{"compound": "Li₂Ba₂(SO₄)₃ (100) surface", "space_group": "P2₁3", "method": "r²SCAN", "remark": "perhaps lowered by a distortion", "surface energy σ [J/m²]": 0.4}
{"compound": "ErNi6Si4", "space_group": "P-6m2", "system": "(10-11) surface, no spin", "method": "r²SCAN", "surface energy σ [J/m²]": 1.9}
{"compound": "CaAu2Ga8", "space_group": "I4/mmm", "system": "(105) surface", "method": "GGA-PBEsol", "surface energy σ [J/m²]": 0.8}
{"compound": "Cu₂InBS₄ (110) surface", "space_group": "I4̄", "method": "r²SCAN", "surface energy σ [J/m²]": 0.9}
{"compound": "BeSiS₃ (110) surface", "space_group": "C222₁", "method": "r²SCAN", "surface energy σ [J/m²]": 0.3}
{"compound": "ZnBeS₂ (010) surface", "space_group": "Cm", "method": "r²SCAN", "surface energy σ [J/m²]": 0.6}
{"compound": "Cs₄GaAlSb₄ (100) surface", "space_group": "Pnma", "method": "r²SCAN", "surface energy σ [J/m²]": 0.2}
{"compound": "Zn₃TiGe₂N₆ (210) surface", "space_group": "Pna2₁", "method": "r²SCAN", "remark": "may be polar", "surface energy σ [J/m²]": 1.8}